Calculated properties

[SCAN] C1 Mo2 N1 Ti2 (space group Imm2), ε_biax = -3% in the (100) plane: density of states N(E) averaged over approximately E_F ± 0.2 eV = 0.805 states/eV per atom
[r2SCAN meta-GGA] Ag1 Co6 Cu1 (space group Pmm2), external pressure of 5 GPa: density of states N(E) averaged over approximately E_F ± 0.2 eV = 0.663 states/eV per atom, near-E_F spin polarization = -58.05 %, largest single-site spin moment (m_max) = 2.021 Bohr magnetons
[DFT-LDA] Cu3 Pt4 (space group I4/mmm), in the Au4Cu3 lattice: density of states N(E) averaged over approximately E_F ± 0.2 eV = 1.233 states/eV per atom
[r2SCAN meta-GGA] SrWF6 (space group Fm-3m): density of states N(E) averaged over approximately E_F ± 0.2 eV = 1.945 states/eV per atom, Hill shear modulus = 17.49 GPa, Young's modulus (Voigt–Reuss–Hill average) = 47.28 GPa, elastic stiffness constant C11 = 141.4 GPa, elastic stiffness constant C12 = 9.07 GPa, elastic stiffness constant C44 = 3.86 GPa